Calculated properties

formula, theory, calculated band gap E_g [eV]
R-phase bismuth ferrite, DFT-HSE06, 3.3